* Na3FeCO7P in P21/m: r2SCAN+U D_calc 3.07 g cm⁻³, signed distance to the hull of all other phases (positive above) -16 meV atom⁻¹ [experiment: density = 2.95 g/cm³ (bonshtedtite, specific gravity)]